Simulation summary

| compound | symmetry | case | functional | remark | result |
|---|---|---|---|---|---|
| zinc-blende Si0.5Ge0.5 | - | germanium–silicon divacancy, an ordered alloy | DFT-HSE06 | v_Ge–v_Si can rearrange into a lower defect; v_Ge(-3) can rearrange into a lower defect | binding energy (positive if they attract) (Fermi level at the conduction band's bottom) 1.21 eV |
| germanium-I | - | substitutional N dopant next to a substitutional Sb dopant | DFT-HSE06 | - | binding energy (positive if they attract) (N_Ge(-1) + Sb_Ge(+1) → N_Ge–Sb_Ge(0)) 1.08 eV |
| monoclinic HfO2 | P21/c | Mg on Hf's site next to interstitial Li | DFT-HSE06 | the host may rearrange around Mg_Hf–Li_i(+1); the host may rearrange around Mg_Hf(+2) | binding energy (positive if they attract) (Fermi level at the host's own trapped hole's level) 0.03 eV |
| α-quartz silicon dioxide | P3_221 | Ga dopant on a Si site next to a Hf dopant on a Si site | DFT-HSE06 | Ga_Si–Hf_Si(-1) is lower with its parts further apart | binding energy (positive if they attract) (Ga_Si(-1) + Hf_Si(0) → Ga_Si–Hf_Si(-1)) -0.17 eV |